Ti4W5 (P-3m1), +1% biaxial strain in the (10-10) plane by HSE06 => atomic volume 16.2 Å^3/atom
Ta2Nb3Ag (Cmmm) by MACE-MPA-0 (machine-learned potential) => atomic volume 18.1 Å^3/atom
Pt4PdNi5 (P4/mmm) by LDA => atomic volume 12.4 Å^3/atom
InAl5As4P2 (P3m1) by GFN1-xTB (tight binding) => atomic volume 22.2 Å^3/atom
Si4AsN3O2 (P1), P1 order with 54% unlike pairs by HSE06 => atomic volume 13.5 Å^3/atom
β-InSe (P63/mmc), +2% uniaxial strain along [0001] by r²SCAN+D3(BJ) => atomic volume 30.2 Å^3/atom
TaNb (Pmm2) by HSE06 => atomic volume 18.0 Å^3/atom
C2H5PO2 (P1), at 4 GPa by r²SCAN+D3(BJ) => atomic volume 7.9 Å^3/atom
MgZrCuRh (P-42m) by PBEsol => atomic volume 16.1 Å^3/atom
Na3LiGa4C4 (P-6m2) by PET-OMAD-S (machine-learned potential) => atomic volume 14.6 Å^3/atom
Cd3Sn2Se2Te3 (C2/m) by HISS => atomic volume 28.0 Å^3/atom
UCo4Ga (F-43m) by LDA => atomic volume 12.3 Å^3/atom
C3H12AlN (R3m), +2.4% biaxial strain in the (11-20) plane by LDA => atomic volume 8.5 Å^3/atom
C5H7F2N5 (Pnma) by r²SCAN+D3(BJ) => atomic volume 8.8 Å^3/atom
Ta2MoIr8Ni (P3m1) by PET-OMat-S (machine-learned potential) => atomic volume 15.5 Å^3/atom
Sr2ZrO2Se2 (I4/mmm) by SevenNet-0 (machine-learned potential) => atomic volume 20.9 Å^3/atom